Simulation summary

- Ba4Zr3O10 [No. 139], point defect Cs_{Ba} (9-fold site), substitution level 1/8: r²SCAN net spin magnetization integrated over the cell 1 μB, highest spin magnetic moment among all atomic sites 0.363 μB
- SrCa3O4 [No. 221], point defect Sc_{Sr}, substitution level 1/4: MS-PBEl (remark: doubtful: the moment doesn't fit the electron count, so bands are partly filled on this k-mesh) net spin magnetization integrated over the cell 0.777 μB, highest spin magnetic moment among all atomic sites 0.126 μB
- CrPt6In [No. 123], point defect C_{i}⁰, supercell of 32 atoms: WC (remark: doubtful) net spin magnetization integrated over the cell 10.37 μB
- Ba2La2ZnW2O12 [No. 148], point defect La_{i}⁰, supercell of 38 atoms: PBEsol net spin magnetization integrated over the cell 1 μB, highest spin magnetic moment among all atomic sites 0.203 μB
- RbGeFBr2 [P21/m], Bi substituting for Ge, 1 in 6: N12 net spin magnetization integrated over the cell 1 μB, highest spin magnetic moment among all atomic sites 0.397 μB
- Zr3GeO8 [No. 121], point defect Ir_{Ge}, substitution level 1/4: r²SCAN net spin magnetization integrated over the cell 1 μB, highest spin magnetic moment among all atomic sites 0.530 μB
- CsVF3 [Pm-3m], neutral F interstitial, 30-atom cell: PBEsol (remark: doubtful) net spin magnetization integrated over the cell 0.002 μB, highest spin magnetic moment among all atomic sites 2.361 μB
- In2MnZr2S6 [No. 12], point defect Cu_{i}⁰, supercell of 33 atoms: r2SCAN+rVV10 (remark: not the ground state) net spin magnetization integrated over the cell 14.05 μB, highest spin magnetic moment among all atomic sites 4.406 μB